DFT results

compound	space group	functional	mean bond length at the Lu site for 18-fold coordination [angstrom]
LaLuAg2Cu2Zn6	Imm2, orthorhombic	DFT-r2SCAN	3.259